First-principles data

DFT-LDA gives MoPt5Cu4 [P4/mmm, no. 123] (remark: doubtful: it includes the strain energy of another functional's geometry) a ΔEf of -0.2 eV/atom. DFT-LDA predicts that Cr6PdGa [Pm-3, no. 200] (remark: doubtful: it includes the strain energy of another functional's geometry) has a ΔEf of 0.1 eV/atom. r2SCAN meta-GGA gives Cd2SnS3 [P-3m1, no. 164] a ΔEf of -0.6 eV/atom. HSE06 hybrid DFT gives Sn3Sc2Se6 [P-31m] (remark: doubtful: it includes the strain energy of another functional's geometry) a ΔEf of -1.0 eV/atom. SCAN+rVV10 predicts that GaSc3N3As [P3m1, no. 156] has a ΔEf of -1.2 eV/atom. r2SCAN meta-GGA predicts that In5GaP3Sb3 [Pmm2, no. 25] has a ΔEf of -0.3 eV/atom. r2SCAN meta-GGA gives CdHg4SeTe4 [Imm2, no. 44] a ΔEf of -0.3 eV/atom. DFT (PBEsol) predicts that Sn2HfGe3Se12 [P1, no. 1] has a ΔEf of -0.3 eV/atom. optB88-vdW gives Hf2ScN [P63/mmc, no. 194] (remark: doubtful: it includes the strain energy of another functional's geometry) a ΔEf of -1.0 eV/atom. DFT (PBEsol) gives HfZr3Co4Pd4In4 [P-43m, no. 215] a ΔEf of -0.5 eV/atom. rSCAN predicts that ZrTiPt2Si2 [P-4m2] has a ΔEf of -1.0 eV/atom. r2SCAN meta-GGA gives Ta4Ti5 [I4/mmm] a ΔEf of 0.1 eV/atom. HSE06 hybrid DFT gives Ba2AsTaO6 [Fm-3m, no. 225] (remark: doubtful: it includes the strain energy of another functional's geometry) a ΔEf of -2.5 eV/atom. BEEF-vdW predicts that TiMo3Si2C6 [P3m1] has a ΔEf of 0.2 eV/atom. DFT-LDA predicts that PdCu2Al [P4/mmm, no. 123] has a ΔEf of -0.4 eV/atom. r2SCAN meta-GGA gives MgCdCu2O4 [Cmmm, no. 65] a ΔEf of -1.3 eV/atom. DFT (PBEsol) gives Cd3Zn2Se3Te2 [Cm] a ΔEf of -0.5 eV/atom. r2SCAN meta-GGA predicts that BaCuTe2 [P4/nmm, no. 129] has a ΔEf of -1.1 eV/atom. r²SCAN+rVV10 predicts that Mg2Pt9Ni [P4/mmm, no. 123] has a ΔEf of -0.4 eV/atom. r²SCAN+D3(BJ) gives WSeTe [C2/m, no. 12] (C2/m ordering, 55% unlike pairs) a ΔEf of -0.3 eV/atom. r2SCAN meta-GGA predicts that Hg3Zn4Te7 [R3m] (R3m order with 29% unlike pairs) has a ΔEf of -0.4 eV/atom. rMS-RPBEl predicts that Hf2TaS5Te [P3m1, no. 156] (remark: doubtful: it includes the strain energy of another functional's geometry) has a ΔEf of -1.1 eV/atom. HSE06 hybrid DFT predicts that RuGaCl6 [R-3] has a ΔEf of -0.8 eV/atom. DFT (PBEsol) gives Cs2HAuCl6 [I4/mmm, no. 139] a ΔEf of -1.2 eV/atom. DFT (PBEsol) gives BaEr2CoO5 [Immm] a ΔEf of -2.7 eV/atom. optB88-vdW predicts that GeC [P-6m2, no. 187] (remark: doubtful: it includes the strain energy of another functional's geometry) has a ΔEf of 1.6 eV/atom. rVV10 predicts that XeF3 [P21/c, no. 14] has a ΔEf of -0.7 eV/atom. HSE06 hybrid DFT predicts that Sc2Cu4SiGeC2 [Amm2] has a ΔEf of 0.0 eV/atom. DFT (PBEsol) predicts that Sc4Al3Ge [Pmm2, no. 25] has a ΔEf of -0.5 eV/atom. BEEF-vdW predicts that SnZnS2 [P3m1, no. 156] has a ΔEf of -0.6 eV/atom. SG4 predicts that CuIrI6 [C2/m, no. 12] (remark: doubtful: it includes the strain energy of another functional's geometry) has a ΔEf of -0.2 eV/atom. PET-OMat-S+D3(BJ) (machine-learned potential) predicts that Cd2Hg6S5Se3 [P3m1] has a ΔEf of -0.3 eV/atom.